Simulation summary

tetragonal VTiO4 (I-4m2, no. 119) by SevenNet-l3i5 (machine-learned potential) → lowest Γ-point phonon frequency excluding acoustic modes (imaginary reported as negative) 19.43 1/cm
CO2 (P42/mnm) by r2SCAN+D3(BJ) → compression modulus 9 GPa [measured: CO2 (I, Pa-3): bulk modulus = 6 GPa (high-pressure phase, zero-pressure value)]
monoclinic Al5IrTi2 (C2/m, no. 12) by HSE03 → density of states N(E) averaged over approximately E_F ± 0.2 eV 0.378 states/eV per atom
tetragonal Zn5RuSc (P4/mmm, no. 123), -2.4% biaxial strain in the (001) plane by HSE → cell volume per atom 17 Å³ per atom